Computed values

B$_{2}$H$_{6}$ on a Si(100)-(2×1) slab whose dimers each hold one OH and one H, with all OH on the same side of the row, non-dissociative adsorption, θ = 0.85 nm⁻²
functional: r2SCAN+rVV10
distortion energy of the surface on adsorption: 0.03 eV
energy cost of distorting the adsorbate from its free geometry to its adsorbed geometry: 0.00 eV
interaction energy of the deformed adsorbate and surface: -0.28 eV
nonlocal vdW term of the adsorption energy: -0.15 eV

MeCHO adsorbed on amorphous Al2O3 with 7.2 OH per nm², non-dissociative adsorption, θ = 0.90 nm⁻²
functional: r2SCAN+rVV10
remark: one small patch, and a learned potential made the glass; the surface is metastable, as it has a lower form; at best metastable, as a reacted form is lower in r2SCAN+rVV10
distortion energy of the surface on adsorption: 0.46 eV
energy cost of distorting the adsorbate from its free geometry to its adsorbed geometry: 0.05 eV
interaction energy of the deformed adsorbate and surface: -1.59 eV
nonlocal vdW term of the adsorption energy: -0.19 eV

F$_{2}$ on the pristine trigonal α-quartz SiO$_{2}$ (0001) surface closed by siloxane bridges, non-dissociative adsorption, θ = 0.70 nm⁻²
functional: r2SCAN+rVV10
distortion energy of the surface on adsorption: 0.00 eV
energy cost of distorting the adsorbate from its free geometry to its adsorbed geometry: 0.00 eV
interaction energy of the deformed adsorbate and surface: -0.13 eV
nonlocal vdW term of the adsorption energy: -0.08 eV
adsorption-induced change in zero-point energy: 0.02 eV
ω$_{max}$ of the adsorbate (harmonic): 1035 cm^-1

PH$_{3}$ on Ru(0001) with every fcc hollow filled by H, non-dissociative adsorption, θ = 0.99 nm⁻²
functional: r2SCAN+rVV10
distortion energy of the surface on adsorption: 0.52 eV
energy cost of distorting the adsorbate from its free geometry to its adsorbed geometry: 0.09 eV
interaction energy of the deformed adsorbate and surface: -1.25 eV
nonlocal vdW term of the adsorption energy: -0.23 eV
adsorption-induced change in zero-point energy: 0.12 eV
ω$_{max}$ of the adsorbate (harmonic): 2426 cm^-1